Calculated properties

uncovered (0001) face of ruthenium, surface Ru atom (bonded to 9 Ru, and to Ga and Cl of the adsorbate; 0.1 Å above the adsorbate-free surface's top heavy atom; one of 3 alike) beside intact adsorbed GaCl3, θ = 0.99 nm⁻² | r2SCAN+rVV10 (remark: at best metastable, as a reacted form is lower) | shortest bond length Ru-Ru 2.60 Å | longest bond length Ru-Ru 2.90 Å | bond length Ru-Ga (to the adsorbate) 2.55 Å | bond length Ru-Cl (to the adsorbate) 2.63 Å